* tetragonal Ac$_3$PN$_5$ (I4/mcm, tetragonal): hybrid DFT (HSE06) calculated E$_g$ (one spin channel) 3.17 eV
* hexagonal InS (P6$_3$/mmc, hexagonal): r2SCAN + spin-orbit coupling VB spin splitting 0.00 meV, spin-splitting parameter α of the valence band 0.00 eV Å, magnitude of the conduction-band spin splitting 0.00 meV, conduction band spin splitting parameter α$_c$ 0.00 eV Å